In3Ga2PAs4 [Imm2], +6.75% shear strain between [001] and [010] | DFT (PBE) | mean nearest-neighbor separation: 2.544 angstrom | minimum distance from P to its nearest neighbors: 2.462 angstrom | distance from P to its farthest first-shell neighbor: 2.619 angstrom
TiNbN2 (titanium niobium nitride) [P-6m2], uniaxial strain ∥ [0001]: +3%, transverse dimensions constant | DFT (PBEsol) | mean nearest-neighbor separation: 2.169 angstrom | minimum distance from Nb to its nearest neighbors: 2.189 angstrom | distance from Nb to its farthest first-shell neighbor: 2.189 angstrom